TiS2, 2D form, two stacked monolayers, same orientation, sulfur above deeper-lying sulfur by LDA (VWN) (remark: doubtful) -> electronic density of states near the Fermi level (within about 0.2 eV) 0.161 states/eV per atom
VS2, 2D form, parallel bilayer, S-on-S stacking by DFT-LDA -> electronic density of states near the Fermi level (within about 0.2 eV) 0.691 states/eV per atom
FeI2, 2D form, parallel bilayer, I-on-I stacking by DFT-LDA -> electronic density of states near the Fermi level (within about 0.2 eV) 1.293 states/eV per atom, DOS spin polarization near EF -95.05 %, maximum site-projected spin moment 3.377 Bohr magnetons
CoI2, 2D form, parallel bilayer, I-on-I stacking by rev-vdW-DF2 -> electronic density of states near the Fermi level (within about 0.2 eV) 0.830 states/eV per atom, DOS spin polarization near EF 98.62 %, maximum site-projected spin moment 0.899 Bohr magnetons, interlayer binding energy Eb of the two sheets 0.202 J/m2
VTe2, 2D form, two stacked monolayers, same orientation, tellurium above deeper-lying tellurium by PW91 -> electronic density of states near the Fermi level (within about 0.2 eV) 0.601 states/eV per atom, DOS spin polarization near EF 10.61 %, maximum site-projected spin moment 1.155 Bohr magnetons
ordered Zr0.5Ti0.5Br, 2D form, 2L, parallel, top-layer Br over bottom-layer Ti by LDA (VWN) -> electronic density of states near the Fermi level (within about 0.2 eV) 0.605 states/eV per atom
TaS2, 2D form, parallel bilayer, S-on-S stacking by GGA-PBEsol -> electronic density of states near the Fermi level (within about 0.2 eV) 0.745 states/eV per atom
FeBr2, 2D form, bilayer, 180° twist, Br on top of Br by GGA-PBEsol -> electronic density of states near the Fermi level (within about 0.2 eV) 0.899 states/eV per atom, DOS spin polarization near EF -100 %, maximum site-projected spin moment 3.487 Bohr magnetons